First-principles data

VW in Cmmm / DFT-r2SCAN / reflectance (450 nm): 54 % / reflectance (550 nm): 55 % / reflectance (633 nm): 58 % / reflectance (650 nm): 59 %
Ru₆GaAl₅ in No. 71 / DFT-r2SCAN / reflectance (450 nm): 35 % / reflectance (550 nm): 22 % / reflectance (633 nm): 63 % / reflectance (650 nm): 72 %
HfTi₅N₅ in No. 12 / DFT-r2SCAN / reflectance (450 nm): 57 % / reflectance (550 nm): 64 % / reflectance (633 nm): 66 % / reflectance (650 nm): 66 %
Ba₂In₂Ge in No. 12 / DFT-r2SCAN / reflectance (450 nm): 43 % / reflectance (550 nm): 45 % / reflectance (633 nm): 44 % / reflectance (650 nm): 45 %
Y₂CuAu₃Ga₄ in No. 115 / DFT-r2SCAN / reflectance (450 nm): 44 % / reflectance (550 nm): 52 % / reflectance (633 nm): 61 % / reflectance (650 nm): 63 %
Y₈S₇ in No. 225 / DFT-r2SCAN / reflectance (450 nm): 48 % / reflectance (550 nm): 61 % / reflectance (633 nm): 68 % / reflectance (650 nm): 69 %
Hg₂TeI in No. 46 / r2SCAN+rVV10 / reflectance (450 nm): 35 % / reflectance (550 nm): 32 % / reflectance (633 nm): 32 % / reflectance (650 nm): 32 %
La₂ScAg₃Sn₄ in No. 115 / DFT-r2SCAN / reflectance (450 nm): 49 % / reflectance (550 nm): 55 % / reflectance (633 nm): 54 % / reflectance (650 nm): 53 %
Ca4Au2Ge in R-3m / DFT-r2SCAN / reflectance (450 nm): 58 % / reflectance (550 nm): 67 % / reflectance (633 nm): 61 % / reflectance (650 nm): 61 %
NiRh₄Ga₃ in No. 166 / DFT-r2SCAN / reflectance (450 nm): 55 % / reflectance (550 nm): 54 % / reflectance (633 nm): 54 % / reflectance (650 nm): 54 %
Sc4Ir5Ga in P4/mmm / DFT-r2SCAN / reflectance (450 nm): 38 % / reflectance (550 nm): 51 % / reflectance (633 nm): 54 % / reflectance (650 nm): 55 %
Sc₂AuN in No. 63 / DFT-r2SCAN / reflectance (450 nm): 42 % / reflectance (550 nm): 40 % / reflectance (633 nm): 37 % / reflectance (650 nm): 38 %
Ca₂Mg₃Ir in No. 194 / DFT-r2SCAN / reflectance (450 nm): 63 % / reflectance (550 nm): 60 % / reflectance (633 nm): 60 % / reflectance (650 nm): 61 %
Sr2PdIn3 in P63/mmc / DFT-r2SCAN / reflectance (450 nm): 54 % / reflectance (550 nm): 51 % / reflectance (633 nm): 54 % / reflectance (650 nm): 56 %
La₃RuBi in No. 194 / r2SCAN+rVV10 / reflectance (450 nm): 52 % / reflectance (550 nm): 51 % / reflectance (633 nm): 52 % / reflectance (650 nm): 52 %
Y₃Al₂ in No. 127 / DFT-r2SCAN / reflectance (450 nm): 36 % / reflectance (550 nm): 42 % / reflectance (633 nm): 57 % / reflectance (650 nm): 59 %
Ta₄C₃ in No. 12 / DFT-r2SCAN / reflectance (450 nm): 47 % / reflectance (550 nm): 52 % / reflectance (633 nm): 55 % / reflectance (650 nm): 54 %
Y₅Ga₂Sn₂ in No. 64 / DFT-r2SCAN / reflectance (450 nm): 37 % / reflectance (550 nm): 41 % / reflectance (633 nm): 50 % / reflectance (650 nm): 51 %
MnCo2Zn in Imm2 / DFT-r2SCAN / reflectance (450 nm): 50 % / reflectance (550 nm): 46 % / reflectance (633 nm): 51 % / reflectance (650 nm): 52 %
YTaPt₆ in No. 123 / DFT-r2SCAN / reflectance (450 nm): 62 % / reflectance (550 nm): 59 % / reflectance (633 nm): 55 % / reflectance (650 nm): 55 %
MgZrAu₂ in No. 225 / DFT-r2SCAN / reflectance (450 nm): 34 % / reflectance (550 nm): 44 % / reflectance (633 nm): 49 % / reflectance (650 nm): 49 %
YNi₆Ge₄ in No. 187 / DFT-r2SCAN / reflectance (450 nm): 42 % / reflectance (550 nm): 51 % / reflectance (633 nm): 54 % / reflectance (650 nm): 54 %
CoNiGa₂ in No. 123 / DFT-r2SCAN / reflectance (450 nm): 42 % / reflectance (550 nm): 39 % / reflectance (633 nm): 44 % / reflectance (650 nm): 44 %
Sr₃Ni₄Zn₂ in No. 12 / DFT-r2SCAN / reflectance (450 nm): 52 % / reflectance (550 nm): 54 % / reflectance (633 nm): 54 % / reflectance (650 nm): 54 %
MoGaGe in No. 43 / DFT-r2SCAN / reflectance (450 nm): 42 % / reflectance (550 nm): 50 % / reflectance (633 nm): 50 % / reflectance (650 nm): 51 %
BaMg2CoH8 in P-3m1 / DFT-r2SCAN / reflectance (450 nm): 7 % / reflectance (550 nm): 5 % / reflectance (633 nm): 10 % / reflectance (650 nm): 11 %
Cu₂AuGeS₄ in No. 121 / DFT-r2SCAN / reflectance (450 nm): 21 % / reflectance (550 nm): 25 % / reflectance (633 nm): 21 % / reflectance (650 nm): 19 %
Fe₃Al in No. 223 / DFT-r2SCAN / reflectance (450 nm): 56 % / reflectance (550 nm): 62 % / reflectance (633 nm): 62 % / reflectance (650 nm): 62 %
ScPd in No. 62 / DFT-r2SCAN / reflectance (450 nm): 38 % / reflectance (550 nm): 50 % / reflectance (633 nm): 55 % / reflectance (650 nm): 55 %
Y4PdAg3 in P4/mmm / DFT-r2SCAN / reflectance (450 nm): 33 % / reflectance (550 nm): 39 % / reflectance (633 nm): 52 % / reflectance (650 nm): 56 %
BaCa₄Zn₂ in No. 65 / DFT-r2SCAN / reflectance (450 nm): 48 % / reflectance (550 nm): 62 % / reflectance (633 nm): 66 % / reflectance (650 nm): 67 %
Ti₅Fe₄Pt in No. 123 / DFT-r2SCAN / reflectance (450 nm): 46 % / reflectance (550 nm): 47 % / reflectance (633 nm): 51 % / reflectance (650 nm): 52 %